Simulation summary

TASK gives Hg8S6TeSe (space group No. 6) a computed bandgap energy of 0.00 eV.
In experiments on Ta3Sn (A15, Pm-3n) at ambient pressure, the band gap is 0 eV (a metal, no gap). r²SCAN-L gives Ta3Sn (space group No. 223) (pressurized to 8 GPa) a computed bandgap energy of 0.00 eV.
M05-2X predicts that Cd3Zn3Se5Te (space group No. 156) (+1.6% equibiaxial strain in (0001)) has a computed bandgap energy of 3.79 eV.
HSE12 gives CsInTlBi (space group No. 160) a computed bandgap energy of 0.00 eV.
PBEsol gives Zr2CoNiSi2 (space group No. 166) a computed bandgap energy of 0.00 eV.
BLYP gives Sr4PBr5 (space group No. 12) a computed bandgap energy of 2.39 eV.
Experiment gives MgSnO3 (phase not stated) an optical gap of 3.38 eV (film, direct allowed, spray-deposited from 1:1 Mg:Sn solution, annealed at 500 C, Tauc plot). HSE06 gives MgSnO3 (space group Cmcm) a computed bandgap energy of 3.72 eV.
HSE06 predicts that YPt2Sn2 (space group No. 139) has a computed bandgap energy of 0.00 eV.
In experiments on CrSi2 (C40, P6222), the band gap is 0.35 eV (single crystal). HSE06 predicts that CrSi2 (space group No. 70) (remark: doubtful: the k-points may have missed a band edge, or a crossing of bands) has a computed bandgap energy of 0.85 eV.
PBEsol gives MgCr2TaO6 (space group R3) a computed bandgap energy of 0.00 eV.
HSE06 gives Sc4AuAg2Cd (space group R-3m) a computed bandgap energy of 0.00 eV.
r2SCAN predicts that V8Ga4BC3 (space group R3m) (-0.8% biaxial strain in the (0001) plane) has a computed bandgap energy of 0.00 eV.